Calculated properties

| Crystal | Space group | System | Method | Result |
|---|---|---|---|---|
| Cs2NiAs2 | C2/m | - | DFT-r2SCAN | volume 34.2 Å³/atom |
| Ca2SeI2 | R-3m | - | r2SCAN+rVV10 | density 4.06 g/cm³; energy above competing phases 14 meV/atom; cohesive energy 4.04 eV/atom |
| cubic Rh2HgO4 | Fd-3m, No. 227 | - | DFT-r2SCAN | density 8.97 g/cm³; energy above competing phases 35 meV/atom; cohesive energy 4.03 eV/atom |
| KNbS2 | P-6m2 | - | HSEsol | net magnetic moment 0.00 μB/atom |
| Pb2ThTiO6 | P4mm | - | r2SCANh | calculated least direct gap 3.74 eV; density 8.32 g/cm³; energy above competing phases 146 meV/atom |
| tetragonal NiCu4O5 | I4/m, No. 87 | - | DFT-r2SCAN | volume 9.7 Å³/atom |
| monoclinic SnMgLi2Se4 | Pc, No. 7 | gap: HSE06, wavelength: 589, thickness: 500 | r2SCAN+rVV10 with independent particles and HSE06's gap, at long wavelengths | long-wave refractive index by independent particles 2.24; long-wave birefringence by independent particles 0.016 |
| tetragonal BiZnLuO | P4/nmm, No. 129 | - | DFT-HSE06 | volume 19.9 Å³/atom |